DFT results

formula & symmetry & system & method & remark & A_iso(¹¹⁵In) [MHz] & axial hyperfine parameter b for indium-115 (with A∥ = a + 2b) [MHz] \\
\hline
bixbyite In2O3 & Ia-3 & Cr on In's site, charge +1, spin 1, on the In site with 6 O at a mean 2.19 Å, about C2 symmetry, nucleus: In with 6 O at 2.12 to 2.32 Å, 3.82 Å from the atom with the most spin, mean of 2 alike & DFT-HSE06 & the isotropic part lacks core polarization & 12.8 & 0.63 \\